SrCd2I6 (#164) | HSE06+D3 | total magnetic moment per atom: 0.0 μB/atom
MnRhTe (#216) | r²SCAN+rVV10 | maximum on-site magnetic moment: 4.03 Bohr magnetons | net magnetization: 0.84 T | abs(P(EF)): 66 % | magnetic energy difference ΔE = E_other − EFM (lowest-energy other order): 23 meV per magnetic atom
Rb2TcOF4 (#71) | r2SCAN | formation energy: -2.6 eV atom⁻¹
LiNdTiO4 (P4/nmm) | HSE06 | formation energy: -3.2 eV atom⁻¹
Mn4FeB2P (I4/mcm) | r2SCAN | calculated density: 6.83 g cm⁻³ | E_hull (compound itself excluded from the hull): -14 meV/atom | cohesive energy Ec: 4.62 eV atom⁻¹ | DOS(EF): 0.41 per eV per atom
CaLa2Au3Pb3 (#44) | r2SCAN | Au d bandwidth Wd (middle 80% of filled states): 0.91 eV
ZrW2Si6 (#139), spin-restricted | r2SCAN | B0: 191 GPa
GaAlP2 (P63mc) | r²SCANh | formation energy: -0.7 eV atom⁻¹